Calculations on the reaction Zn-O-H* + SiH(NMe2)3 → Zn-O-SiH(NMe2)2* + HNMe2 (next cycle's ligand exchange; following O-H* + ZnMe2 → O-ZnMe* + CH4 and then O-ZnMe* + H2O → O-Zn(OH)* + CH4; the grafted Zn is bonded to one O and one OH of the surface) on α-cristobalite SiO2(101) with 4.9 single silanols per nm² (1.63 nm² cell) with RPBE//r2SCAN+rVV10 (remark: not checked against measurements; includes a rearrangement of the surface; other bonds change too; the reference surface relaxed to a lower form) yield a reactant E_ad (negative for exothermic adsorption) of 0.17 eV.